Within HISS, a near-interfacial O vacancy in the Al2O3/InAs(001) heterostructure (In-terminated substrate) (4.5 Å into the amorphous Al2O3 from interface 2, the lower cation-terminated (001) face of InAs against Al2O3, at a site bonded to 3 Al, Fermi level at the VBM of InAs, against O2 molecules) (remark: one site in one model; not checked against measurements) is found to have a formation energy, charge state +1 of 5.74 eV and a formation energy, charge state 0 of 6.33 eV.
A Zn atom (bonded to 4 O; to 5 O without the defect; 2.48 Å from the defect) at an O vacancy (charge +2; the missing O was bonded to 1 Ga and 3 Zn; nearest metals Ga at 1.8 Å, Zn at 2.0 Å, Zn at 2.3 Å, Zn at 2.5 Å and Ga at 2.9 Å) in amorphous 1:1:4 indium-gallium-zinc oxide was studied in LAK on r2SCAN geometries (remark: such values missed their lab check; a learned potential made the glass; the sign means little, as η is near 1), where its ⁶⁷Zn C_Q equals 23.1 MHz.
A tungsten-on-hafnium substitution complexed with a silicon-on-hafnium substitution in baddeleyite-type hafnia (charge -2, spin 1, about C1 symmetry, nucleus: Si with 3 O at 1.67 to 1.70 Å, part of the defect, 3.66 Å from the atom with the most spin) was studied in PBEsol on HSE06 geometries (remark: may be spin-contaminated; the isotropic part lacks core polarization), where its Fermi-contact hyperfine coupling a for silicon-29 equals 701 MHz and its b(²⁹Si) (A∥ = a + 2b) equals 25.4 MHz.
The etch step (*Ge)2(*GeH)Ge(SH) + HF(g) + H2O(g) → (*Ge)(*GeH)GeF(SH) + *GeH + H2O(g) (HF breaking the Ge-Ge back bond, with H2O as the proton's relay) on Ge(100)-(2×1) bearing one H and one SH per dimer, with the SH groups lined up along one side of the row (initial-state site: d(Ge–S) = 2.26 Å, d(Ge–Ge) = 2.45, 2.46, 2.50 Å, cell area 1.28 nm²) was studied in r2SCAN+rVV10 (remark: not checked against measurements; a better way to the gas may need less), where its E_des of the gaseous product equals 0.51 eV.
Within r2SCAN-D4/SMD//B3LYP-D4, Si-H bond breaking of SiH(GeH3)2-H, modeling SiGe, through acid hydrolysis with H3O⁺ in aqueous medium (3 additional explicit water molecules, 1 M etchant, direct pathway without adduct formation) (remark: this method missed its lab check; probably too high, as the hydronium must stay beside the bond) is found to have a Gibbs free energy of association of the separated reactants into the reactant complex at 25 °C of 34.5 kJ/mol, a Gibbs free energy of activation for Si–O bond formation, Si–H bond cleavage and 3 H transfers at 25 °C relative to the separated reactants of 124.5 kJ/mol and a Gibbs free energy change from the separated reactants to the product complex at 25 °C of -10.2 kJ/mol.
An In atom (bonded to 5 O; 2.21 Å from the defect) at an O vacancy holding two H (charge 0; as two H on metals; the missing O was bonded to 3 In; nearest metals In at 1.8 Å, In at 2.2 Å, In at 2.3 Å, In at 3.1 Å and In at 3.3 Å) in amorphous indium-zinc oxide (5:1 In:Zn) was studied in r²SCAN (remark: such values missed their lab check, which had only other elements; a learned potential made the glass; includes a lasting rearrangement of the glass), where its ¹¹⁵In quadrupolar coupling constant C_Q equals 282 MHz and its asymmetry parameter η of the electric field gradient tensor equals 0.35.
the reaction Ru(Me-amd)2(CO)2* → Ru(Me-amd)2(CO)* + CO* on Ru/Si-terminated CsCl-type RuSi(110) (Me-amd: N,N'-dimethylacetamidinate) was studied in r2SCAN+rVV10//rev-vdW-DF2 (remark: this method puts whole depositions too far uphill), where its reaction energy with each species adsorbed separately equals -2.69 eV.
Ga on Al's site next to Zr on Al's site in wurtzite AlN in P63mc (charge 0, spin 1/2, about Cs symmetry, nucleus: Ga with 4 N at 1.92 to 1.96 Å, part of the defect, 3.32 Å from the atom with the most spin) was studied in r2SCAN on HSE06 geometries (remark: the isotropic part lacks core polarization; in a test radical the isotropic part was over 25% off the all-electron value), where its isotropic hyperfine parameter a(⁶⁹Ga) equals 122 MHz and its b(⁶⁹Ga) (axial hf term, A∥ = a + 2b) equals 4.40 MHz.